{"compound": "3C-SiC", "space_group": "#216", "system": "Al at an interstitial site, [defect] = 1×10²⁰ cm⁻³, q = +3, ignoring scattering from mobile carriers", "method": "r2SCAN + T-matrix and Boltzmann transport", "remark": "this method missed its lab check on dopants that give free carriers; the defect's scattering is probably a little low; may not be converged in the phonon mesh", "lattice thermal conductivity κL at 300 K with the defect modeled as a massless force-constant perturbation [W/m-K]": 316}